Calculated properties

Formula & Symmetry & System & Method & Remark & Result \\
\hline
a-InGaZnO$_4$ cooled at a rate of 270 × 10¹² K/s & - & O atom (bonded to 2 In, 1 Ga and 1 Zn; 3.90 Å from the defect) at an O vacancy (charge +2; the missing O was bonded to 2 In and 1 Ga; nearest metals Ga at 2.1 Å, In at 2.4 Å, In at 2.8 Å, Ga at 3.5 Å and In at 3.8 Å) & DFT (r2SCAN) & not checked against measurements; a learned potential made the glass; includes a lasting rearrangement of the glass; without the cell's charged background, about 0.2 eV higher per unit of positive charge; with the core hole its sign may differ & initial-state O 1s core-level shift (CLS) from the mean O binding energy in the defect-free film 0.08 eV; initial-state chemical shift of the O 1s XPS binding energy from the same atom's defect-free value 0.41 eV \\
diamond-cubic Ge & Fd-3m & H on Ge's site, charge -3, H relaxed off the site, like an interstitial beside a vacancy & DFT (r2SCAN) & rough, as its electronic state depends on the k-points; rough, as an atom is too loosely held to be harmonic; sensitive to a small gap between the defect's levels & H–Ge stretching force constant for the nearest Ge among the neighbors of H and of its initial site 13.8 eV/Å²; H–Ge bond-stretching force constant (2nd to 4th closest Ge atoms among the neighbours of H and of its original site) 0.1 eV/Å²; H–Ge stretching force constant for the 5th to 7th nearest Ge among the neighbors of H and of its initial site 0.3 eV/Å² \\
β-Si$_3$N$_4$(0001) with surface densities of 6.0 nm⁻² for NH$_2$ and 6.0 nm⁻² for NH & - & band of the Si-I stretch of I bonded to Si (mixed with the skeletal bend at SiH2 bonded to I and N; one mode per cell) at the reacting site after the step N-H* + SiH2I2 → N-SiH2I* + HI, 1.5 nm² per periodic cell & rev-vdW-DF2 & not checked against measurements; the product may have lower forms; less sure, as it couples to atoms that were held & infrared band strength per cell for out-of-plane polarisation 8.0 km/mol \\
gaseous Sn(OH)3 & - & name: trihydroxotin & binary-encounter-Bethe (BEB) theory on Hartree-Fock orbitals with an ωB97M-V threshold & not checked against measurements & peak total electron-impact ionisation cross-section 8.47 Å²; electron energy at which the ionization cross section peaks 87 eV \\
dititanium nitride & P4$_2$/mnm & nickel interstitial (Ni$_{i}$) & DFT (r2SCAN) & not checked against measurements & impurity formation energy of Ni with μ_Ni = E$_{bulk}$(Ni) 2.55 eV \\
ScAuGe & P6$_3$mc & r2SCAN-optimized geometry & r2SCAN with spin–orbit coupling & its Fermi surface is small, so slight doping could change this greatly & average carrier speed at the Fermi level 4.13 ×10⁵ m/s \\
uncovered amorphous Al$_2$O$_3$ surface & - & reaction Al(HCOO)2* + HCOOH(g) → Al(HCOO)3* + H* (on O) at a top Al atom (originally bonded to 3 O), 1.11 nm² slab cell & HSE06-D3(BJ)//r2SCAN+rVV10 & not checked against measurements; one patch of a glass that a learned potential made & energy of reaction for ligand uptake -1.39 eV \\
reaction Ni(dmap)2* + H* → Ni(dmap)* + Hdmap* on Al/Ni-terminated NiAl(110) & - & Hdmap: 1-dimethylamino-2-propanol, dmap: 1-dimethylamino-2-propoxide & rev-vdW-DF2 & this method puts whole depositions too far uphill & reaction energy E$_{rxn}$, non-interacting separate adsorbates -0.63 eV \\
SiGe (F-43m) with P on 3.12% of the Si sites (7.3×10²⁰ cm⁻³) & - & ordered alloy, periodic array of neutral dopants, at the undoped r2SCAN lattice, no spin-orbit coupling & HSE06 on r2SCAN geometries & this method missed its lab check & computed bandgap shift upon doping, measured between the host-like band edges -0.014 eV \\
CaNi2Si & P63/mmc & - & PBEsol + Boltzmann transport & the same calculation in r2SCAN missed its lab check & ρ$_a$(673 K), phonon-limited 19.1 uOhm cm; ρ$_c$(673 K), phonon-limited 103 uOhm cm; average electrical resistivity over crystal directions at 673 K, phonon scattering only 26.2 uOhm cm \\
gas-phase dissociative ionization e⁻ + HfCpBr → HfCp⁺ + Br + 2 e⁻ & - & - & CCSD(T)//ωB97X-D3(BJ) & not checked against measurements; a ground state's spin is unsure & E$_{th}$ (thermochemical, 0 K) 10.81 eV \\
wurtzite CdS & P63mc & interstitial Cl & DD-RSH-CAM & a lower state may be missing; this method missed its lab check & highest stable charge state 1 e; q$_{min}$ (lowest stable charge state) -1 e \\
pair of neutral Pd and Cd atoms in vacuum & - & lowest electronic state found, unrestricted calculation & scalar-relativistic MP2 & unlike r2SCAN's & net number of unpaired spins at a separation of 1.2 Å 0.00 \\
Ga$_{0.75}$Sc$_{0.25}$N, layered hexagonal, buckling suppressed by constraint, In dopant on 16.7% of cation sites & - & 0 GPa, Ga$_{28}$Sc$_{12}$In$_8$N$_{48}$ quasirandom supercell, single configuration & DFT (r2SCAN) & not checked against measurements & unit-cell edge length a 3.485 Å; c 4.663 Å \\
Mo(NMe2)4 adsorbed on bare Ru(0001) & - & coverage 0.99 per nm², intact & r2SCAN+rVV10 & - & deformation energy of the substrate 0.79 eV; E$_{def}$(adsorbate) 3.92 eV; E$_{int}$ between the deformed adsorbate and surface -9.05 eV; change in nonlocal dispersion energy on adsorption -1.57 eV \\
gas-phase reaction Mo(Me-amd)3 → Mo(Me-amd)2 + Me-amd & - & Me-amd: N,N'-dimethylacetamidinato & PBE0-D3(BJ) & not checked against measurements & ΔH$_{diss}$(298 K) of the bond 326.6 kJ mol⁻¹; entropy of reaction at 298 K and 1 bar 179 J/(mol K) \\